DFT results

Compound  System  Method  Remark  ¹⁷O quadrupolar coupling constant C_Q [MHz]
InGaZnO₄ (amorphous)  O atom (bonded to 1 In and 2 Ga; 3.19 Å from the defect) at interstitial H (charge -1; as H on metal; nearest metals In at 1.8 Å, In at 2.0 Å, Ga at 3.0 Å, Ga at 3.0 Å and In at 3.1 Å)  HSE06 on r²SCAN geometries  such values missed their lab check; a learned potential made the glass; usually not the lowest form at this charge; includes a lasting rearrangement of the glass  5.52